{"compound": "GdMg4Cu2Au2", "space_group": "I4/mmm, no. 139", "method": "r2SCAN", "bulk modulus K [GPa]": 71}
{"compound": "LiGeCl3", "space_group": "P63, no. 173", "method": "r2SCAN", "optical dielectric constant calculated with r2SCAN": 3.78}
{"compound": "alpha-AgF2", "expt.": "density 5.942 g/cm³ (293 K)", "method": "r2SCAN", "ρ [g/cc]": 5.79, "decomposition energy (negative if stable) [meV/atom]": -66, "energy of cohesion [eV per atom]": 2.87}
{"compound": "SrLa2Si2O8", "space_group": "R-3m, no. 166", "method": "r2SCAN", "ρ [g/cc]": 5.47, "decomposition energy (negative if stable) [meV/atom]": 55, "energy of cohesion [eV per atom]": 6.66}